We ran DFT-r2SCAN on Y in place of Ni at the interface of NiSi2(110) on Si(110) (0.8×10¹⁴ per cm²) (remark: another sort of site lies lower; an idealized interface; this method failed its lab check) and found that its segregation energy (from the interior of NiSi2) is -2.67 eV and its shift of the electron barrier (doped less clean) is -0.09 eV.